DFT results

Formula; Space group; Case; Theory; Electronic density of states near the Fermi level (within about 0.4 eV) [states/eV per atom]
AuYLaSi3; Fmmm, No. 69; lanthanum-site calcium (Ca_La), substitution level 1/4; r2SCAN; 0.333
molybdenum diarsenide; C2/m, No. 12; molybdenum-site aluminum (Al_Mo), substitution level 1/12; OFR2; 0.412